Calculated properties

HSE06 with spin–orbit coupling gives positive charge carriers (holes) in Ba9Ge4O [#87] a S at carrier concentration 1e+19 cm⁻³ and T = 900 K of -97 μV K⁻¹.